| Compound | Symmetry | Theory | Calculated band gap [eV] | experiment |
|---|---|---|---|---|
| 1T-SnSe2 | P-3m1 | HSE | 1.30 | band gap = 1.0 eV (n-type) |
| Mg3CdO4 | Cmmm | GW (G₀W₀@r²SCAN) | 4.86 | - |
| K2YbMoO8P | Ibca | HSE | 4.78 | - |
| C13H15N3O2 | P21/m | HSE | 2.71 | - |
| EuTa2O6 | Pnma | HSE | 0.92 | - |
| NbNaCs2F6 | Fm-3m | r²SCAN | 0.82 | - |
| V4KO10 | Cm | HSE | 0.00 | - |
| La2Au4Zn3Ga | P-4m2 | r²SCAN | 0.00 | - |
| Au4TiMg | P4/mmm | r²SCAN | 0.00 | - |
| Tl2CdSiTe4 | I-42m | HSE | 1.06 | - |
| Cs2SeS2 | Cmc21 | HSE | 2.15 | - |
| Sr6YRh(BO3)6 | R-3 | GW (G₀W₀@r²SCAN) | 4.90 | - |
| Na2TlMnCl6 | R3 | HSE | 1.07 | - |
| C2H6CuISe | P21/c | HSE | 3.79 | - |
| AcCr3(BO3)4 | R32 | HSE | 4.88 | - |
| ZnLiFrS2 | I-4m2 | HSE | 3.44 | - |